First-principles data

Compound & Space group & Case & Method & Remark & Result \\
\hline
diamond cubic Si & Fd3̄m & defect pair of interstitial Fe and a substitutional In impurity (Feᵢ–In_Si), charge 0, spin 3/2, about C2v symmetry, nucleus: Si with 4 Si at 2.34 to 2.41 Å and 1 Fe at 2.78 Å, 2.78 Å from the atom with the most spin, mean of 4 alike & DD-PBE0 on HSE06 geometries & - & net spin on the atom (in its Voronoi cell) -0.009 electrons \\
beta-Si₃N₄ & - & Al atom occupying a Si lattice site (Al_Si), charge 0, spin 1/2, about Cs symmetry, nucleus: Si with 4 N at 1.69 to 1.76 Å, 3.45 Å from the atom with the most spin, mean of 2 alike & r2SCAN on HSE06 geometries & - & net spin on the atom (in its Voronoi cell) 0.000 electrons \\
4H-SiC & - & silicon–carbon divacancy (V_Si–V_C), 4H polytype, charge -1, spin 1/2, on the quasi-cubic site of C and the quasi-cubic site of Si, about Cs symmetry, nucleus: Si with 4 C at 1.84 to 1.90 Å, 1.84 Å from the atom with the most spin & HSE06 & - & net spin on the atom (in its Voronoi cell) 0.010 electrons; net s spin on the atom (in its PAW sphere) -0.003 electrons; net p spin on the atom (in its PAW sphere) -0.008 electrons; net d spin on the atom (in its PAW sphere) 0.011 electrons \\
low quartz (SiO₂) & - & Re atom occupying a Si lattice site (Re_Si), charge -1, spin 2, about C2 symmetry, nucleus: Si with 4 O at 1.57 to 1.63 Å, 3.31 Å from the atom with the most spin, mean of 2 alike & HSE06 & the ground state is unsure & net spin on the atom (in its Voronoi cell) 0.014 electrons; net s spin on the atom (in its PAW sphere) 0.004 electrons; net p spin on the atom (in its PAW sphere) 0.006 electrons; net d spin on the atom (in its PAW sphere) 0.005 electrons \\
monoclinic HfO2 & P21/c & Si on Hf's site next to a vacancy of O, charge -1, spin 1/2, on the O site with 3 Hf at a mean 2.08 Å, about C1 symmetry, nucleus: Hf with 7 O at 2.03 to 2.25 Å, 3.41 Å from the atom with the most spin & HSE06 & - & net spin on the atom (in its Voronoi cell) 0.009 electrons; net s spin on the atom (in its PAW sphere) 0.001 electrons; net d spin on the atom (in its PAW sphere) 0.009 electrons \\
rutile SnO2 & P42/mnm & Mg on Sn's site, charge -1, spin 1/2, about Cs symmetry, nucleus: Sn with 6 O at 2.06 to 2.07 Å, 4.82 Å from the atom with the most spin, mean of 2 alike & DD-PBE0 on HSE06 geometries & - & net spin on the atom (in its Voronoi cell) 0.000 electrons \\
Si2N2O & Cmc21 & Cu on Si's site, charge -2, spin 1/2, about C1 symmetry, nucleus: Si with 1 O at 1.64 Å and 3 N at 1.65 to 1.74 Å, 2.93 Å from the atom with the most spin & PBEsol on HSE06 geometries & - & net spin on the atom (in its Voronoi cell) 0.005 electrons \\